Calculated properties

Compound  Space group  Functional  Result
thallium triborate (TlB$_{3}$O$_{5}$)  P2$_{1}$2$_{1}$2$_{1}$  r²SCAN  oxygen 2p occupation number per atom 4.9; occupied O 2p band centre relative to the VBM -3.39 eV
lanthanum iridium antimonide La$_{4}$Ir$_{2}$Sb  Cmcm  r²SCAN  lanthanum 5d occupation number per atom 2.0; DOS-weighted average of E − E$_{F}$ over occupied La 5d states -2.38 eV; lanthanum 4f occupation number per atom 0.2; DOS-weighted average of E − E$_{F}$ over occupied La 4f states -2.09 eV; iridium 5d occupation number per atom 8.0; DOS-weighted average of E − E$_{F}$ over occupied Ir 5d states -2.62 eV
Nb-Zn compound NbZn$_{7}$  Fm-3m  r²SCAN  niobium 4d occupation number per atom 5.5; DOS-weighted average of E − E$_{F}$ over occupied Nb 4d states -1.48 eV; zinc 3d occupation number per atom 10; DOS-weighted average of E − E$_{F}$ over occupied Zn 3d states -7.33 eV
CaSn2S3  P21/m  r²SCAN  tin 5s occupation number per atom 1.8; occupied Sn 5s band centre relative to the VBM -5.74 eV; tin 5p occupation number per atom 1.7; sulfur 3p occupation number per atom 4.9; occupied S 3p band centre relative to the VBM -3.16 eV
BiSc$_{4}$SbTe$_{2}$  P2/m  r2SCAN+rVV10  tellurium 5p occupation number per atom 4.7; DOS-weighted average of E − E$_{F}$ over occupied Te 5p states -4.43 eV
Sb$_{2}$P$_{4}$O$_{13}$  C2/c  r2SCAN+rVV10  antimony 5s occupation number per atom 1.7; occupied Sb 5s band centre relative to the VBM -5.19 eV; antimony 5p occupation number per atom 1.3; occupied Sb 5p band centre relative to the VBM -4.59 eV; phosphorus 3p occupation number per atom 1.1; occupied P 3p band centre relative to the VBM -6.09 eV
Mg-In-Bi compound Mg$_{2}$In$_{2}$Bi  P-1  r2SCAN+rVV10  indium 5s occupation number per atom 1.5; DOS-weighted average of E − E$_{F}$ over occupied In 5s states -5.07 eV; indium 5p occupation number per atom 2.3; DOS-weighted average of E − E$_{F}$ over occupied In 5p states -3.29 eV; bismuth 6s occupation number per atom 1.9; DOS-weighted average of E − E$_{F}$ over occupied Bi 6s states -11.02 eV
CrCsO3F  #9  r²SCAN  cesium 5p occupation number per atom 6.0; occupied Cs 5p band centre relative to the VBM -5.36 eV; chromium 3d occupation number per atom 3.9; occupied Cr 3d band centre relative to the VBM -3.47 eV; oxygen 2p occupation number per atom 4.6; occupied O 2p band centre relative to the VBM -1.77 eV
RuIr2Sn7  Fmm2  r²SCAN  ruthenium 4d occupation number per atom 7.6; DOS-weighted average of E − E$_{F}$ over occupied Ru 4d states -2.55 eV; iridium 5d occupation number per atom 8.2; DOS-weighted average of E − E$_{F}$ over occupied Ir 5d states -3.32 eV; tin 5s occupation number per atom 1.4; DOS-weighted average of E − E$_{F}$ over occupied Sn 5s states -7.67 eV
TaPt2  Cmcm  r²SCAN  tantalum 5d occupation number per atom 3.8; DOS-weighted average of E − E$_{F}$ over occupied Ta 5d states -3.57 eV; platinum 5d occupation number per atom 8.9; DOS-weighted average of E − E$_{F}$ over occupied Pt 5d states -3.88 eV
Y-Ti-Ni compound YTi$_{2}$Ni$_{9}$  P4/mmm  r²SCAN  yttrium 4d occupation number per atom 2.6; DOS-weighted average of E − E$_{F}$ over occupied Y 4d states -2.76 eV; titanium 3d occupation number per atom 2.9; DOS-weighted average of E − E$_{F}$ over occupied Ti 3d states -2.66 eV; nickel 3d occupation number per atom 8.9; DOS-weighted average of E − E$_{F}$ over occupied Ni 3d states -1.89 eV
Ca-Ag-Ga compound Ca$_{3}$AgGa$_{2}$  P4/mmm  r²SCAN  silver 4d occupation number per atom 9.9; DOS-weighted average of E − E$_{F}$ over occupied Ag 4d states -4.90 eV; gallium 4s occupation number per atom 1.6; DOS-weighted average of E − E$_{F}$ over occupied Ga 4s states -5.84 eV; gallium 4p occupation number per atom 2.8; DOS-weighted average of E − E$_{F}$ over occupied Ga 4p states -1.46 eV
CaFe2(SeO3)4  P1  r2SCAN+U  iron 3d occupation number per atom 5.6; occupied Fe 3d band centre relative to the VBM -5.94 eV; selenium 4p occupation number per atom 2.1; occupied Se 4p band centre relative to the VBM -4.99 eV; oxygen 2p occupation number per atom 5.0; occupied O 2p band centre relative to the VBM -2.96 eV
cesium barium fluoride CsBaF$_{3}$  C2/c  r²SCAN  cesium 5p occupation number per atom 5.9; occupied Cs 5p band centre relative to the VBM -5.08 eV; barium 5p occupation number per atom 5.9; occupied Ba 5p band centre relative to the VBM -8.44 eV; fluorine 2p occupation number per atom 5.8; occupied F 2p band centre relative to the VBM -0.67 eV
GeNTe  C2/m  r2SCAN+rVV10  tellurium 5s occupation number per atom 1.8; occupied Te 5s band centre relative to the VBM -11.49 eV; tellurium 5p occupation number per atom 4.1; occupied Te 5p band centre relative to the VBM -3.09 eV
Ag$_{6}$TeSe$_{2}$  C2/c  r²SCAN  selenium 4p occupation number per atom 4.9; DOS-weighted average of E − E$_{F}$ over occupied Se 4p states -3.24 eV
Tl$_{2}$U$_{3}$O$_{20}$I$_{4}$  P-1  r²SCAN  thallium 6s occupation number per atom 1.9; occupied Tl 6s band centre relative to the VBM -2.07 eV; thallium 6p occupation number per atom 0.4; occupied Tl 6p band centre relative to the VBM -3.02 eV; uranium 6d occupation number per atom 1.7; occupied U 6d band centre relative to the VBM -3.53 eV
YPtIn  P-62m  r²SCAN  indium 5p occupation number per atom 2.2; DOS-weighted average of E − E$_{F}$ over occupied In 5p states -2.72 eV
scandium iron antimonide Sc$_{12}$Fe$_{6}$Sb  Im-3  r²SCAN  scandium 3d occupation number per atom 1.9; DOS-weighted average of E − E$_{F}$ over occupied Sc 3d states -1.49 eV; iron 3d occupation number per atom 6.9; DOS-weighted average of E − E$_{F}$ over occupied Fe 3d states -2.28 eV; antimony 5s occupation number per atom 1.6; DOS-weighted average of E − E$_{F}$ over occupied Sb 5s states -10.26 eV
rubidium lead mercury oxide Rb$_{2}$PbHgO$_{4}$  C2  r²SCAN  rubidium 4p occupation number per atom 6.0; occupied Rb 4p band centre relative to the VBM -9.50 eV; lead 6s occupation number per atom 1.0; occupied Pb 6s band centre relative to the VBM -6.60 eV; lead 6p occupation number per atom 1.0; occupied Pb 6p band centre relative to the VBM -2.57 eV
copper tantalum telluride (Cu$_{3}$TaTe$_{4}$)  P-43m  r2SCAN+rVV10  tellurium 5p occupation number per atom 4.4; occupied Te 5p band centre relative to the VBM -3.01 eV
yttrium orthoarsenate (YAsO$_{4}$)  P2$_{1}$/c  r²SCAN  yttrium 4d occupation number per atom 1.1; occupied Y 4d band centre relative to the VBM -2.76 eV; arsenic 4s occupation number per atom 0.5; occupied As 4s band centre relative to the VBM -7.90 eV; arsenic 4p occupation number per atom 1.2; occupied As 4p band centre relative to the VBM -4.44 eV
V$_{4}$O$_{3}$F$_{9}$  P1  r2SCAN+U  vanadium 3d occupation number per atom 2.9; occupied V 3d band centre relative to the VBM -3.43 eV; oxygen 2p occupation number per atom 4.6; occupied O 2p band centre relative to the VBM -3.89 eV; fluorine 2p occupation number per atom 5.6; occupied F 2p band centre relative to the VBM -4.85 eV
WBaTeO$_{5}$F$_{2}$  P2$_{1}$/c  r²SCAN  barium 5p occupation number per atom 5.9; occupied Ba 5p band centre relative to the VBM -10.19 eV; tungsten 5d occupation number per atom 3.1; occupied W 5d band centre relative to the VBM -4.15 eV; tellurium 5s occupation number per atom 1.4; occupied Te 5s band centre relative to the VBM -7.83 eV